formula	system	theory	remark	E_mix (reference: WMoSe4 and WMoTe4 sheets of the same type) [meV per atom]
WMoTeSe3	2D sheet	Stillinger-Weber (force field)	-	-5.656
WMoTe3Se	sheet	PW91	doubtful: it includes the strain energy of another functional's geometry	13.53
WMoTe2Se2	2D sheet	DFT-PBEsol	-	8.820